Simulation summary

Task: estimate the DFT (PBE) result for Si replacing Ga (next to 1 N) in Ga2NP (space group P3m1, #156) (25% Si).
Answer: lattice parameter a 3.575 Å, lattice constant c 5.747 Å, average nearest-neighbor distance at the doped site 1.749 Å and change in average atomic volume -1.454 %